Calculated properties

Within PBEsol, the (11-20) facet of trigonal ordered Cs0.5Na2.5Bi (space group No. 156) (10.9 Å thick) is found to have a surface energy of 0.3 J/m2.

The (001) surface of Ti6MoCo5 (space group Immm) (6.3 Å film) was studied in PBEsol, where its surface energy equals 2.2 J/m2.

Within r2SCAN, the (010) surface of ZrTiN (space group C2/m) (4.7 Å film) is found to have a surface energy of 2.3 J/m2.

Within optPBE-vdW, the (110) facet of tetragonal Ta2Ni3 (space group No. 129) (8.9 Å thick) (remark: doubtful: it includes the strain energy of another functional's geometry) is found to have a surface energy of 2.3 J/m2.